PtSn4 on AlGaAs2(110) by r2SCAN => energy per unit interface area 0.67 J/m^2
MnSi/Si(111) Schottky contact, with Mo segregated at the interface by r2SCAN => energy per unit interface area 0.96 J/m^2